Computed values

Calculations on SiF3I_ad → SiF3_ad + I_ad on δ-Ni2Si (100) (Ni-terminated, axes b < a < c) with RPBE//rev-vdW-DF2 (remark: not checked against measurements) yield a reaction energy at infinite separation of the adsorbed species of -1.30 eV.
With HSE06-D3(BJ)//r2SCAN+rVV10, we obtain for the reaction N-H* + MoCl5 → N-MoCl4* + HCl on α-cristobalite SiO2(101) with a surface NH2 density of 4.9 nm⁻² (1.63 nm² cell) (remark: not checked against measurements; the slab has a lower form; the surface is metastable, as it has a lower form) an overall energy change of reaction from isolated reactants to isolated products of -0.68 eV and an energy of the separated products relative to the separated reactants, with surface annealing of -1.52 eV.
Calculations on the reaction Si3H8* + Cl* → SiH3SiH2SiH2* + HCl* on Si-terminated Mo3Si(110) with optB88-vdW//rev-vdW-DF2 (remark: not checked against measurements; an adsorbate has partly split) yield a reaction energy at infinite separation of the adsorbed species of 0.88 eV.
With rev-vdW-DF2, we obtain for H2* dissociation to 2 H* on the Ir(111) surface covered with 2.5 EtCp per nm² (1.61 nm² cell) (remark: not checked against measurements; it may split as it lands) a reaction energy at infinite separation of the adsorbed species of -0.78 eV.
Calculations on the reaction MoNBr* → MoBr* + N* on Mo/N-terminated β-Mo2N(001) with r2SCAN+rVV10//rev-vdW-DF2 (remark: this method puts whole depositions too far uphill) yield a reaction energy at infinite separation of the adsorbed species of 0.63 eV.
Calculations on the reaction CoCp2 → CoC5H5* + C5H5* (CoCp2 = bis(cyclopentadienyl)cobalt) on bare Cu(111) surface (0.88 nm² cell) with RPBE//r2SCAN+rVV10 (remark: not checked against measurements) yield a reaction energy before product desorption, relative to the separated reactants, with the surface annealed of 0.78 eV.
Calculations on the reaction [C4H7O2]* + HfCl4 → Cl* + [C4H7O2]HfCl3 at a full inhibitor layer of butanoic acid (bound by nPrCOOH + NH2* → C4H7O2* + NH3; 4.3 per nm²), less one molecule per cell, on NH2/NH-terminated amorphous Si3N4 (4.3 NH2/nm², 4.3 NH/nm²) (1.16 nm² cell) with optB88-vdW//r2SCAN+rVV10 (remark: not checked against measurements; its edge-sharing tetrahedra may be unusually reactive; one patch of a glass that a learned potential made; the slab has a lower form) yield an adsorbed-product state energy with respect to the isolated reactants of -0.91 eV and an overall energy change of reaction from isolated reactants to isolated products of 0.53 eV.
Calculations on the reaction Ni(cyclo[CCHCHCHCH])(CH2CHCH2)* → Ni(CH2CHCH2)* + cyclo[CCHCHCHCH]* on Ni/Si-terminated NiSi(111) with r2SCAN+rVV10//rev-vdW-DF2 (remark: this method puts whole depositions too far uphill) yield a reaction energy at infinite separation of the adsorbed species of -0.80 eV.